Calculated properties

Task: estimate the r²SCAN result for Ba2Au (C2/m).
Answer: volume 42.0 Å³/atom

Task: estimate the r²SCAN+D3(BJ)-ATM result for TiMoS₂Te₂ (P3m1).
Answer: volume 22.6 Å³/atom

Q: What does WC give for NaAgGa2Te4 (I-4) (-1.5% biaxial strain in the (001) plane)?
A: The volume is 31.5 Å³/atom.

Task: estimate the PBEsol result for YPdAl₅ (P4/mmm).
Answer: volume 18.0 Å³/atom

Q: What does r²SCAN+SOC give for In₄Sb₃Se (I4̄2m)?
A: The volume is 35.1 Å³/atom.

Task: estimate the PBEsol result for SnGe₄O₉ (C2).
Answer: volume 12.7 Å³/atom

Q: What does PBEsol give for Zn₄AsPN₆ (Cm)?
A: The volume is 10.9 Å³/atom.

Q: What does HSE06 give for SrHfPdAs₂ (I4̄m2)?
A: The volume is 23.0 Å³/atom.